KNbO3 (Amm2), +4.5% shear strain between [001] and [010] by GW (G0W0 from PBE) -> calculated bandgap 3.2 eV